the RuF4 + SiCl3F abstraction channel of the gas-phase RuF5 + SiCl3 reaction was studied in ωB97M-V//ωB97X-D3(BJ) (remark: this method missed its lab check on transition metals' reaction enthalpies), where its reaction enthalpy at 298 K equals -412.7 kJ/mol, its Gibbs energy of reaction at 100 °C and 1 bar equals -410.4 kJ/mol, its Gibbs energy of reaction at 200 °C and 1 bar equals -409.6 kJ/mol, its Gibbs energy of reaction at 300 °C and 1 bar equals -408.7 kJ/mol and its Gibbs energy of reaction at 400 °C and 1 bar equals -407.8 kJ/mol. one adsorbed Ag atom on the bare (10-10) surface of AlN was studied in r2SCAN+rVV10, where its distance to the nearest N atom (at the easiest hop's saddle) equals 2.60 Å, its height above the clean surface's outermost atom (at the easiest hop's saddle) equals 1.65 Å, its Bader charge (at the easiest hop's saddle) equals -0.07 e and its magnitude of its Hirshfeld spin moment (at the easiest hop's saddle) equals 0.45 μB. Within r2SCAN meta-GGA, Mo (space group Im-3m) (under a constant hydrostatic tension of 2 GPa, in tension along [111], other stresses relaxed, stress and strain counted from the hydrostatic state) is found to have a stiffness of the softest long-wavelength acoustic wave (at 15% tensile strain) of 63.1 GPa and a stiffness of the softest long-wavelength acoustic wave (at 20% tensile strain) of 44.2 GPa. Within HSE06 hybrid DFT, Cr on Ti's site in rutile TiO2 (space group P42/mnm) (remark: less sure for a partly filled d or f shell; a charge may not be stable; the host's gap is unsure; this method missed its lab check) is found to have a transition level above valence band (+1/0) of 0.84 eV, a transition level below conduction band (+1/0) of 2.57 eV, a transition level above valence band (0/-1) of 1.01 eV and a transition level below conduction band (0/-1) of 2.40 eV.